Q: What does HSE06 on r²SCAN geometries give for a Zn atom (bonded to 4 O; 3.62 Å from the defect) at an O vacancy (charge +2; the missing O was bonded to 2 In and 1 Zn; nearest metals Zn at 2.0 Å, In at 2.0 Å, In at 2.6 Å, Ga at 3.1 Å and Ga at 3.2 Å) in melt-quenched amorphous InGaZnO4 (quench rate 270 K/ps) (remark: such values missed their lab check; a learned potential made the glass)?
A: The quadrupole coupling C_Q of ⁶⁷Zn is 26.8 MHz.